DFT results

Within r2SCAN meta-GGA, tetragonal Ni9Al2Si in P4/mmm is found to have a cell parameter a of 3.504 Å, a c-axis length of 10.51 Å, a ρ of 7.854 g cm⁻³, an average distance from each atom to its closest neighbor of 2.455 Å, a shortest center-to-vertex distance in the Al coordination polyhedron of 2.478 Å and a largest Al–ligand distance in the first coordination shell of 2.513 Å.

Within HSE06 hybrid DFT, rhombohedral sodium indate (NaInO2) in R-3m (-0.8% axial strain in the [1-100] direction) is found to have a cell parameter a of 3.225 Å, a c-axis length of 16.43 Å, a ρ of 5.685 g cm⁻³, an average distance from each atom to its closest neighbor of 2.252 Å, a shortest center-to-vertex distance in the O coordination polyhedron of 2.192 Å and a largest O–ligand distance in the first coordination shell of 2.448 Å. Measurements on unstrained NaInO2 (CsCl2I type, R-3m) find a = 3.235, c = 16.35 Å.

cubic perovskite barium titanium oxide (at 12 GPa) was studied in r2SCAN meta-GGA, where its cell parameter a equals 3.920 Å, its ρ equals 6.426 g cm⁻³, its average distance from each atom to its closest neighbor equals 2.123 Å, its shortest center-to-vertex distance in the O coordination polyhedron equals 1.960 Å, its largest O–ligand distance in the first coordination shell equals 1.960 Å and its relative volume change equals -5.676 %. When BaTiO3 (cubic perovskite, Pm-3m) at ambient pressure is measured, a = 4 Å (high-temperature paraelectric phase). When BaTiO3 (cubic, Pm-3m) at ambient pressure is measured, the density is 6.017 g/cm³ (above 393 K).

tetragonal Sc3CoIn2 in P4/mmm (at 15 GPa) was studied in DFT (PBEsol), where its cell parameter a equals 3.021 Å, its c-axis length equals 11.14 Å, its ρ equals 6.916 g cm⁻³, its average distance from each atom to its closest neighbor equals 2.767 Å, its shortest center-to-vertex distance in the In coordination polyhedron equals 2.945 Å and its largest In–ligand distance in the first coordination shell equals 3.021 Å.